LAK predicts that a neutral V<sub>Ge</sub> center (next to 4 Si) in monoclinic ordered Ge<sub>0.4</sub>Si<sub>0.6</sub> in Cm (30-atom supercell) has a net spin moment of the cell of 1.999 μB and a largest spin moment on one atom of 0.205 μB. DFT-PBEsol predicts that In substituting for Pt in a sheet of PtSe2 (8.33% In) (remark: doubtful) has a net spin moment of the cell of 0.499 μB and a largest spin moment on one atom of 0.036 μB. DFT-PBE predicts that a neutral V<sub>Ba</sub> center in β-BaFe<sub>2</sub>S<sub>4</sub> in I4/m (28-atom supercell) has a net spin moment of the cell of 0.004 μB and a largest spin moment on one atom of 2.287 μB. WC predicts that a neutral V<sub>P</sub> center (site 6 of 6) in monoclinic indium aluminum phosphide (In<sub>5</sub>AlP<sub>6</sub>) in Pm (24-atom supercell) (remark: doubtful) has a net spin moment of the cell of 0.153 μB and a largest spin moment on one atom of 0.011 μB. DFT-PBE predicts that an As<sub>S</sub> center in monoclinic BaSeS in Cc (substitution level 1/8) has a net spin moment of the cell of 0.999 μB and a largest spin moment on one atom of 0.244 μB. PW91 predicts that a neutral V<sub>N</sub> center in layered hexagonal AlN (32-atom supercell) (remark: doubtful: the moment doesn't fit the electron count, so bands are partly filled on this k-mesh) has a net spin moment of the cell of 0.625 μB and a largest spin moment on one atom of 0.134 μB. PBEsol+D3 gives an As<sub>Se</sub> center (site 2 of 3) in monoclinic BiSb<sub>3</sub>Se<sub>3</sub>Te<sub>3</sub> in Cm (substitution level 1/9) (remark: doubtful) a net spin moment of the cell of 0.000 μB and a largest spin moment on one atom of 0.000 μB. revPBE predicts that a neutral Li-on-Al antisite (site 1 of 2) in Li2AgAl3O6 in C2/m (36-atom cell) (remark: doubtful) has a net spin moment of the cell of 2 μB.